crystal & space group & case & method & remark & ω$_{max}$(Γ) [cm⁻¹] \\
\hline
MnRh2In & P4/mmm & -1% biaxial strain in the (001) plane & SevenNet-0 (machine-learned potential) & without LO-TO splitting & 211 \\
CuPd4Se & C2/m & - & GGA-PBEsol & without LO-TO splitting & 213 \\
MnCr2PbSe6 & R3 & - & MACE-MPA-0 (machine-learned potential) & without LO-TO splitting & 199 \\
Lu$_2$Pt$_3$PdGa$_2$ & P3m1, No. 156 & - & MACE-MPA-0 (machine-learned potential) & without LO-TO splitting & 190 \\
KAu$_2$PSe$_4$ & I222, No. 23 & - & GGA-PBEsol & without LO-TO splitting & 406 \\
SrPdAl$_3$ & I4mm, No. 107 & - & GGA-PBEsol & without LO-TO splitting & 311 \\
BaY$_2$FeO$_6$ & R$\bar{3}$, No. 148 & - & MACE-MPA-0 (machine-learned potential) & without LO-TO splitting & 530 \\
Mg$_4$GaSn$_5$ & P4/mmm, No. 123 & - & PET-OMAD-S (machine-learned potential) & without LO-TO splitting & 194 \\
Rh4NiFe5 & P3m1 & - & PET-OMat-S (machine-learned potential) & without LO-TO splitting & 282 \\
AuCu$_2$Al & P2$_1$/m, No. 11 & - & EAM (force field) & without LO-TO splitting & 280 \\
C2H6N4Se2 & P21/c & at 3 GPa & r2SCAN+D3(BJ) & without LO-TO splitting & 3386 \\
SrNiIn & Pnma, No. 62 & - & GGA-PBEsol & without LO-TO splitting & 161 \\